Formula	Space group	System	Functional	Remark	Total spin magnetic moment of the cell [Bohr magnetons]	Maximum atom-resolved spin moment [Bohr magnetons]
Al6N5P	P31m, trigonal	Ge(P), 1 of 6 replaced	r2SCAN	-	1	0.265
Ni2SiO4 (nickel orthosilicate)	Fd-3m, cubic	Se(Ni), 1 of 8 replaced	r²SCAN+rVV10	-	14	1.694
La2NiPtO6	C2/m	Ga substituting for Ni, 1 in 4	PBEsol	not the ground state	5	1.300
K2FeO6I	Fm-3m, cubic	V(Fe)⁰, 40-atom host supercell	PBEsol	not the ground state; doubtful: the moment doesn't fit the electron count, so bands are partly filled on this k-mesh	15.41	3.412